DFT results

tetragonal moly disilicide | DFT-r2SCAN | density: 6.30 g/cm³ | cohesive energy: 5.46 eV/atom | states at Fermi level: 0.068 per eV per atom [expt.: density = 6.24 g/cm³ (C11, tetragonal, X-ray)]
Ga4Ba3O9 [No. 2] | DFT-HSE06 | theoretical least direct gap: 4.76 eV | theoretical band gap with spin-orbit coupling: 4.69 eV | density: 5.15 g/cm³ | energy above competing phases: -30 meV/atom